r²SCAN with HSE06's shift run on 80.2HfO2-19.8Ta2O5 glass (mol%) (remark: a learned potential made the glass) finished: calculated Tauc optical gap = 4.86 eV, index of refraction at 633 nm = 2.114
r2SCAN run on 80ZrO2-14.7HfO2-5.3Ta2O5 glass (mol%) (remark: a learned potential made the glass) finished: static k value = 22.0
r2SCAN run on 32.6In2O3-48.5SnO2-18.9Al2O3 glass (mol%) (remark: a learned potential made the glass) finished: static k value = 14.8
r2SCAN run on 57Ta2O5-34Ga2O3-9La2O3 glass (mol%) (remark: a learned potential made the glass) finished: static k value = 14.9
r²SCAN with HSE06's shift run on 37In2O3-52.1ZnO-11SnO2 glass (mol%) (remark: a learned potential made the glass) finished: index of refraction at 633 nm = 2.143
r²SCAN with HSE06's shift run on 53HfO2-47SrO glass (mol%) (remark: a learned potential made the glass) finished: calculated Tauc optical gap = 5.35 eV, index of refraction at 633 nm = 1.910
r²SCAN+rVV10 run on amorphous Si50Ge29Mg21 oxide (remark: a learned potential made the glass) finished: mass per unit volume = 2.943 g/cm³, elastic modulus (E) = 67.5 GPa, ⟨CN_cation⟩ = 4.16, bond length (mean) = 1.755 Å, energy of formation = -2.56 eV per atom
r²SCAN with HSE06's shift run on As37Se39Te24 glass (remark: a learned potential made the glass) finished: index of refraction at 1550 nm = 3.412
r2SCAN run on As45Si16Se39 glass (remark: a learned potential made the glass) finished: static k value = 9.56
r²SCAN with HSE06's shift run on 69.9SiO2-22.7La2O3-7.4GeO2 glass (mol%) (remark: a learned potential made the glass) finished: index of refraction at 633 nm = 1.744
r²SCAN with HSE06's shift run on amorphous Ge43Si19Te38 (remark: a learned potential made the glass) finished: index of refraction at 1550 nm = 4.254
r2SCAN run on amorphous In58Mg22Ga10Sn10 oxide (remark: a learned potential made the glass) finished: static k value = 14.6